Calculated properties

Formula	Symmetry	Case	Theory	Remark	Result
Ga2Al4N3As3	P3m1	-	GGA-PBEsol	-	electronic density of states near the Fermi level (within about 0.4 eV) 0.106 states/eV per atom
CaGeTe₂	No. 166	external pressure of 2 GPa	r2SCAN0	-	calculated minimum direct energy gap 2.747 eV
BaSrLi4	Immm	-	MACE-MPA-0 (machine-learned potential)	-	polycrystalline shear modulus in the Voigt-Reuss-Hill approximation 6.63 GPa; Young's modulus (Voigt–Reuss–Hill average) 16.80 GPa; Poisson's ratio (Hill) 0.267; vL (polycrystal) 3.263 km s⁻¹; aggregate shear-wave velocity VS 1.841 km s⁻¹; Debye temperature from elastic constants 185.1 K
Al5N4As	Imm2	-	SG4	-	calculated energy gap 0.00 eV
Hg₃S₂Se	No. 15	fixed Pb₃S₂Se cell	TM	-	calculated minimum direct energy gap 0.370 eV
γ-germanium(II) telluride	No. 62	-	r2SCAN+rVV10	doubtful: a label or description may not fit the structure that was computed	lowest zone-centre optic mode frequency (negative when imaginary) 27.69 cm-1
Sn₂ZrC₃	No. 44	-	GGA-PBEsol	-	formation energy from the elements 0.51 eV atom⁻¹
Zn₆CdHgSe₈	No. 111	-	GGA-PBEsol	doubtful	mean electronic dielectric constant ε∞ 8.247; directionally averaged lattice thermal conductivity κL at 300 K 3.718 W m-1 K-1; basal-plane (⊥ c) lattice thermal conductivity at T = 300 K 3.862 W m-1 K-1; lattice thermal conductivity in the c direction at 300 K 3.430 W m-1 K-1; κl,avg (300 K, no isotope scattering) 3.781 W m-1 K-1; directionally averaged long-wavelength refractive index 2.872
AlSeCl7	P1	at 4 GPa	r2SCAN+D3(BJ)	-	calculated energy gap 3.20 eV
Ca2AlNbO6	Fm-3m	-	AM05	-	largest normal-mode wavenumber at the simulation cell's Brillouin-zone center 888.5 cm-1; Poisson's ratio (Hill) 0.255; vL (polycrystal) 8.623 km s⁻¹; aggregate shear-wave velocity VS 4.948 km s⁻¹; Debye temperature from elastic constants 730.2 K
MnGeO3	Pmma	-	r2SCAN+rVV10	not the ground state	magnetic moment per atom 0.99 μB/atom
SrMg2H6	P4/mmm	at 12 GPa	r²SCAN	-	lattice parameter a 3.514 Å; unit-cell parameter c 7.609 Å; ρ 2.514 g/cc; average nearest-neighbor distance 1.873 Å; shortest center-to-vertex distance in the Sr coordination polyhedron 2.406 Å; largest Sr–ligand distance in the first coordination shell 2.485 Å
K2NaP	F-43m	-	LDA	-	calculated minimum direct energy gap 1.143 eV
VNi₂PO₇	No. 8	-	GGA-PBEsol	-	polycrystalline shear modulus in the Voigt-Reuss-Hill approximation 58.59 GPa; Young's modulus (Voigt–Reuss–Hill average) 154.3 GPa; maximum local spin moment 1.543 Bohr magnetons; Poisson's ratio (Hill) 0.317; vL (polycrystal) 7.088 km s⁻¹; aggregate shear-wave velocity VS 3.670 km s⁻¹
Al₄ZnP₄S	No. 160	-	HSE	-	lowest zone-centre optic mode frequency (negative when imaginary) 63.94 cm-1
Al₃CoNb₃Si₂	No. 189	-	r²SCAN	-	electronic density of states near the Fermi level (within about 0.2 eV) 0.436 states/eV per atom